Simulation summary

formula & symmetry & system & method & remark & formation energy [eV] \\
\hline
Ta$_{3}$Ru & Pm$\bar{3}$n, no. 223 & neutral nitrogen interstitial defect, 32-atom cell, Ta-rich & BLYP & doubtful: it includes the strain energy of another functional's geometry & 0.85 \\
In$_{3}$Ga$_{4}$AsSb$_{6}$ & P1, no. 1 & neutral vacancy on the antimony sublattice (site 2 of 6), 28-atom cell, from the pure elements & TPSS & doubtful: it includes the strain energy of another functional's geometry & 1.85 \\
Sc$_{2}$IrBiO$_{8}$ & Cmmm, no. 65 & neutral vacancy on the oxygen sublattice (next to 1 Bi, 1 Ir and 1 Sc), 24-atom cell, from the pure elements & SevenNet-l3i5 (machine-learned potential) & not the ground state & 2.00 \\
BaCuSn & P$\bar{6}$m2, no. 187 & neutral vacancy on the barium sublattice, 24-atom cell, from the pure elements & r²SCAN+SOC & doubtful: it includes the strain energy of another functional's geometry & 3.66 \\
Sc$_{4}$SbTe$_{3}$ & Cmmm, no. 65 & neutral interstitial scandium, 32-atom cell, from the pure elements & mBEEF & doubtful: it includes the strain energy of another functional's geometry & 2.89 \\
ordered SnS$_{1.5}$Se$_{0.25}$Te$_{0.25}$ & P3m1, no. 156 & neutral vacancy on the sulfur sublattice (site 5 of 6), 36-atom cell, from the pure elements & rVV10 & - & 1.26 \\
CsMg$_{4}$SbBi$_{2}$ & P4/mmm, no. 123 & neutral interstitial bismuth, 32-atom cell, from the pure elements & r2SCAN meta-GGA & doubtful & 2.20 \\
CrTi$_{3}$C$_{3}$N & Cm, no. 8 & neutral vacancy on the carbon sublattice (site 1 of 3), 32-atom cell, from the pure elements & HSE06 hybrid DFT & doubtful: it includes the strain energy of another functional's geometry & 1.48 \\
LaPtAs & P63/mmc & neutral Pt vacancy, 24-atom cell, from the pure elements & OFR2 & doubtful: it includes the strain energy of another functional's geometry & 1.31 \\
WSSe & Pnma, no. 62 & neutral vacancy on the sulfur sublattice, 24-atom cell, from the pure elements & rVV10 & - & 3.39 \\
BaAgZn2 & R3m & neutral Zn vacancy (site 1 of 2), 32-atom cell, from the pure elements & SevenNet-l3i5 (machine-learned potential) & - & 0.67 \\
Ti5Ta3C4 & R3m & neutral Ti vacancy (site 3 of 3), 24-atom cell, from the pure elements & TM & doubtful: it includes the strain energy of another functional's geometry & 4.96 \\
MgZn$_{6}$O$_{7}$ & R3m, no. 160 & neutral vacancy on the zinc sublattice (site 3 of 6), 42-atom cell, from the pure elements & MACE-MPA-0+D3(BJ) (machine-learned potential) & - & 4.88 \\
PtPdTeSe3 & Pc & neutral Se vacancy (site 1 of 3), 24-atom cell, from the pure elements & optB88-vdW & doubtful: it includes the strain energy of another functional's geometry & 1.49 \\
YInSe$_{2}$ & R$\bar{3}$m, no. 166 & neutral hydrogen interstitial defect, 28-atom cell, from the pure elements & HSE06 hybrid DFT & doubtful: it includes the strain energy of another functional's geometry & 1.70 \\
Ba$_{6}$ZrS$_{8}$ & Fm$\bar{3}$m, no. 225 & neutral vacancy on the sulfur sublattice (5-fold site), 30-atom cell, from the pure elements & r2SCAN meta-GGA & - & 4.87 \\
Y$_{6}$PtIn$_{2}$ & P$\bar{6}$2m, no. 189 & neutral vacancy on the indium sublattice, 27-atom cell, from the pure elements & MACE-MPA-0 (machine-learned potential) & - & 2.16 \\
ordered PtS$_{0.2}$Se$_{1.6}$Te$_{0.2}$ & P3m1, no. 156 & neutral vacancy on the platinum sublattice (site 5 of 5), 45-atom cell, from the pure elements & MACE-MPA-0 (machine-learned potential) & doubtful: it includes the strain energy of another functional's geometry & 1.46 \\
Zr$_{5}$P$_{2}$Se$_{4}$ & C2/m, no. 12 & neutral phosphorus antisite on the zirconium site (site 3 of 3), 33-atom cell, from the pure elements & r²SCAN+D3(BJ) & - & 4.19 \\
CuPt-ordered GaP$_{0.5}$As$_{0.5}$ & - & neutral gallium antisite on the arsenic site, 28-atom cell, from the pure elements & DFT (PBEsol) & - & 2.14 \\
Hf4RhCu & P4/mmm & neutral Hf vacancy (next to 4 Cu and 9 Hf), 24-atom cell, from the pure elements & r2SCAN meta-GGA & - & 3.52 \\
Si$_{6}$Ge$_{5}$Sn & Pm, no. 6 & neutral lithium interstitial defect, 24-atom cell, from the pure elements & HSE06 hybrid DFT & doubtful: it includes the strain energy of another functional's geometry & 0.40 \\
ordered Sn$_{0.6}$Ge$_{0.4}$Se$_{2}$ & P$\bar{3}$m1, no. 164 & neutral germanium antisite on the selenium site (site 1 of 5), 45-atom cell, from the pure elements & MACE-MPA-0 (machine-learned potential) & doubtful: it includes the strain energy of another functional's geometry & 1.25 \\
Cd$_{4}$HgZnTe$_{6}$ & Cm, no. 8 & neutral zinc antisite on the cadmium site (site 2 of 4), 36-atom cell, from the pure elements & DFT (PBEsol) & - & 0.05 \\
Hf4SeS & P-6m2 & neutral O interstitial, 24-atom cell, from the pure elements & SevenNet-l3i5 (machine-learned potential) & - & -4.37 \\
MnFe2CoNi8 & P4/mmm & neutral Fe vacancy, 48-atom cell, from the pure elements & r2SCAN meta-GGA & - & 2.29 \\
YSc4InN6 & P3m1 & neutral In-on-Sc antisite (site 4 of 4), 36-atom cell, from the pure elements & DFT (PBEsol) & - & 4.62 \\
ZrPd5Ag2 & I4/mmm & neutral H interstitial, 32-atom cell, from the pure elements & PET-OMAD-S (machine-learned potential) & - & -0.35 \\
Nb$_{14}$WPt & Cmmm, no. 65 & neutral carbon interstitial defect, 32-atom cell, from the pure elements & optB88-vdW & doubtful: it includes the strain energy of another functional's geometry & -0.33 \\
MgY$_{2}$HfO$_{6}$ & R3, no. 146 & neutral vacancy on the yttrium sublattice (site 2 of 2), 40-atom cell, from the pure elements & DFT (PBEsol) & - & 13.03 \\
ordered HfS$_{1.25}$Se$_{0.5}$Te$_{0.25}$ & Cm, no. 8 & neutral vacancy on the sulfur sublattice (site 2 of 5), 24-atom cell, from the pure elements & r²SCAN+D3(BJ) & - & 4.83 \\
CaLa$_{6}$Te$_{8}$ & I4/mmm, no. 139 & neutral interstitial calcium, 30-atom cell, from the pure elements & r²SCAN+SOC & doubtful: it includes the strain energy of another functional's geometry & -1.32 \\